Formula & Case & Theory & Remark & ¹⁷O NMR quadrupolar coupling parameter C_Q [MHz] \\
\hline
InGaZnO$_4$ in the amorphous state & O atom (bonded to 2 In and 2 Ga; 2.55 Å from the defect) at an O vacancy holding two H (charge 0; as two H on metals; the missing O was bonded to 3 In and 1 Zn; nearest metals In at 1.8 Å, Zn at 2.0 Å, In at 2.2 Å, In at 2.6 Å and Ga at 3.5 Å) & LAK on r²SCAN geometries & such values missed their lab check; a learned potential made the glass; includes a lasting rearrangement of the glass & -0.91 \\